Calculated properties

Y₂STeSe (space group Cm, no. 8) by DFT-LDA (remark: doubtful: it includes the strain energy of another functional's geometry) -> formation energy per atom -1.76 eV/atom
BaSrSH2 (space group C2/m) by GGA-PBEsol -> formation energy per atom -1.17 eV/atom
Y₂ScTe₂ (space group P4/mbm, no. 127) by BEEF-vdW (remark: doubtful: it includes the strain energy of another functional's geometry) -> formation energy per atom -0.94 eV/atom
SrGeSe₃ (space group C2/m, no. 12) by MS-B86bl (remark: doubtful: it includes the strain energy of another functional's geometry) -> formation energy per atom -0.93 eV/atom
TaSn₄S₅Se₅ (space group Cm, no. 8) by MACE-MPA-0 (machine-learned potential) (remark: doubtful: it includes the strain energy of another functional's geometry) -> formation energy per atom -0.45 eV/atom
Sc₄Mn₄Si₃Ge (space group Pm, no. 6) by GGA-PBEsol -> formation energy per atom -0.62 eV/atom
Mg₈La (space group I4/mmm, no. 139) by GGA-PBEsol -> formation energy per atom -0.03 eV/atom
RbAgGaF₆ (space group C2, no. 5) by GGA-PBEsol -> formation energy per atom -2.17 eV/atom